DFT results

According to vdW-DF-cx, ordered Hf0.625Zr0.375Si (C2, No. 5) has a mean density of states in a window of roughly ±0.4 eV centred on EF of 0.314 states/eV per atom.

According to GGA-PBE, RuH3 (R-3c, No. 167) has a mean density of states in a window of roughly ±0.4 eV centred on EF of 0.478 states/eV per atom, a spin polarization near the Fermi level of -13.17 % and a maximum local spin moment of 0.326 Bohr magnetons.

According to r²SCAN, Li9Pb4 (P6_3/mmc, No. 194) has a mean density of states in a window of roughly ±0.4 eV centred on EF of 0.249 states/eV per atom.

At the GGA-PBE level, Pb2Sc2Se5 (P-3m1) (P-3m1 order with 43% unlike pairs) (remark: doubtful) shows a mean density of states in a window of roughly ±0.4 eV centred on EF of 0.198 states/eV per atom.

At the vdW-DF2 level, Hf5N5O2 (C2/m, No. 12) (-1.5% uniaxial strain along [010]) shows a mean density of states in a window of roughly ±0.4 eV centred on EF of 0.114 states/eV per atom, a ΔE vs. the undeformed cell of 3.916 meV atom⁻¹ and a uniaxial stress σ (positive in tension) of -6.815 GPa.

At the GGA-PBE level, CoPtPdMn (Pmmm, No. 47) (-2.4% uniaxial strain along [010], other dimensions held) shows a mean density of states in a window of roughly ±0.4 eV centred on EF of 1.016 states/eV per atom, a maximum local spin moment of 3.476 Bohr magnetons, a ΔE vs. the undeformed cell of 6.329 meV atom⁻¹ and a uniaxial stress σ (positive in tension) of -6.201 GPa.

At the r²SCAN level, MnFe2Ni9 (P4/mmm, No. 123) (+1% biaxial strain in the (001) plane) shows a mean density of states in a window of roughly ±0.4 eV centred on EF of 0.533 states/eV per atom, a spin polarization near the Fermi level of -44.73 % and a maximum local spin moment of 3.631 Bohr magnetons.

At the GGA-PBEsol level, Co2Ni3Si10 (I4/mmm, No. 139) (-2.25% biaxial strain in the (001) plane, other dimensions held) shows a mean density of states in a window of roughly ±0.4 eV centred on EF of 0.157 states/eV per atom, a ΔE vs. the undeformed cell of 16.73 meV atom⁻¹ and an average in-plane stress (tensile positive) of -9.925 GPa.